HSE06 run on SiO2/Si(001) (model 3), Si atom (bonded to 4 O at 1.53 to 1.69 Å; 1.5 Å from the defect's centre; 4.0 Å into the amorphous SiO2 from the interface) at an O dangling bond (backed by one Si) (charge -1; 5.5 Å into the amorphous SiO2 from the interface) in a stack (remark: one small model of the interface) finished: IAO-derived net atomic charge q(Si) in the ground state = 1.72 e